First-principles data

Within RPBE ΔSCF on r2SCAN+rVV10 geometries, a C atom (in C5H5Ru; bonded to H, 2 C and Ru; one of 5 alike) of the adsorbed product of the step RuCp2 → Ru(C5H5)* + C5H5* on Ru(0001), with a quarter layer of O in hcp hollows (2×2) (coverage 0.99 per nm²) (remark: its lab check passed, but had no case like this; the product may have lower forms) is found to have a core-level C 1s binding energy (from the Fermi level, calibrated to one measured line) of 284.53 eV.

Within rev-vdW-DF2, CH₃-covered Al-terminated Al₃Ti(110) (1.4 nm² of surface per periodic cell) is found to have a work function (0.7 per nm²) of 4.41 eV, a mean Bader charge per adsorbate (0.7 per nm²) of -0.71 e, a work function (4.3 per nm²) of 4.76 eV, a mean Bader charge per adsorbate (4.3 per nm²) of -0.69 e and a work function (5.7 per nm²) of 4.78 eV.

Within DFT-LDA, a single layer of Ga₂S₃ adopting an α-In₂Se₃-type lattice (in a form with sixfold metals and the middle anion centred (AbCaB), on the polar form's lattice) (remark: not checked against measurements) is found to have an energy relative to the polar form of 324.22 meV per 5-atom cell.

Within RPBE, the twin boundary on (325̄2) in hcp Zr (remark: the same calculation in r2SCAN missed its lab check; a lower structure may exist; may depend on the cell's size) is found to have a grain boundary energy of 0.578 J/m².

Within rev-vdW-DF2//r2SCAN+rVV10, the etch step (*N)3Si(NH2) + HF(g) → (*N)3SiF + NH3(g) (HF replacing NH2, with a neighbouring group of the surface as the proton's relay) on β-Si3N4(10-10) with 4.5 NH2 and 4.5 NH per nm² (1.32 nm² cell) (remark: r2SCAN+rVV10 missed its lab check on barriers; a higher saddle may lie on the way; the saddle covers only part of the step) is found to have an activation barrier (from the adsorbed state) of 0.61 eV, a transition-state energy (relative to the separated reactants) of -0.26 eV and a reverse barrier (from the adsorbed products) of 1.14 eV.

Within r2SCAN+rVV10, an O atom (bonded to H and C, and to Zr of the surface; donating an H bond to O) of intact adsorbed hexafluoroacetylacetone (enol) on OH-terminated m-ZrO₂(1̄11) (4.5 bridging OH nm⁻²) (adsorbed at an areal density of 0.75/nm²) (remark: at best metastable, as a reacted form is lower; a bond of the surface opens) is found to have a bond length O-H of 1.02 Å, a bond length O-C of 1.35 Å, a bond length O-Zr (to the surface) of 2.64 Å, a hydrogen-bond length from H to its acceptor (donated to O) of 1.55 Å and a height above the adsorbate-free surface's top heavy atom of 0.9 Å.

Within ωB97M-V//ωB97X-D3(BJ), the gas-phase dissociation HfCp(OMe)⁻ → HfCp + OCH3⁻ (remark: not checked against measurements) is found to have a dissociation energy at 0 K of 4.00 eV.

the reaction Rh(CH2CHCHCH2)(Cp)* + O* → Rh(cyclo[CCHCHCHCH])(CH2CHCHCH2)* + OH* on Rh(111) was studied in rev-vdW-DF2 (remark: this method missed its lab check), where its activation barrier from the separately adsorbed reactants equals 1.28 eV.

Within binary-encounter-Bethe (BEB) theory on Hartree-Fock orbitals with an ωB97M-V threshold, gaseous Rh(O2CH)3 (name: tris(formato)rhodium) (remark: not checked against measurements; its ionization threshold is unsure; Hartree-Fock's electronic state may differ from DFT's) is found to have a total electron-impact ionization cross section at 70 eV of 16.1 Å², a total electron-impact ionization cross section at 100 eV of 16.8 Å², a total electron-impact ionization cross section at 200 eV of 14.8 Å², a total electron-impact ionization cross section at 500 eV of 9.45 Å² and a total electron-impact ionization cross section at 1000 eV of 5.92 Å².

An In atom (bonded to 6 O; 3.14 Å from the defect) at interstitial H (charge +1; as a hydroxyl; nearest metals Zn at 2.4 Å, Ga at 2.6 Å, Ga at 2.6 Å, In at 3.1 Å and Zn at 3.2 Å) in amorphous InGaZnO4 of low density (5.53 g/cm³) was studied in LAK on r2SCAN geometries (remark: such values missed their lab check, which had only other elements; a learned potential made the glass), where its quadrupole coupling C_Q of ¹¹⁵In equals 114 MHz.

A freestanding 0.63-nm-diameter nanowire oriented along the [100] direction of zirconium nitride (space group Fm3̄m) (Zr₆N₆ per period, 12 atoms in total) was studied in RPBE on rescaled r2SCAN geometries, where its density of states at the Fermi level equals 0.387 states/(eV atom).

The reaction BCl3(g) + H* → BCl2* + HCl(g) (exchange with a surface group; the two bonds swap partners) at a surface Si atom that is rebonded to a step on H-covered Si(001)-2×1 with rebonded SB steps (cell cross-section 4.73 nm² parallel to the surface) was studied in transition-state theory on ωB97M-V//r2SCAN+rVV10 with a CCSD(T) cluster correction (remark: not checked against measurements), where its log10 of the rate constant of crossing the barrier in s⁻¹ (from the adsorbed state, 800 °C) equals 4.8 and its log10 of the rate constant of crossing the barrier in s⁻¹ (from the adsorbed state, 1000 °C) equals 6.0.